rVV10 predicts that Be₂Br₃I (Cm, No. 8) has a bulk elastic modulus of 13 GPa. PBEsol gives ScZn2Ga (P4/mmm) a bulk elastic modulus of 89 GPa.